Computed values

r2SCAN run on Cu3Mn2Cl10 [C2/m] finished: volume = 21.7 Å³/atom
r2SCAN run on Na2MnH2O [Cmc21, No. 36] finished: volume = 14.8 Å³/atom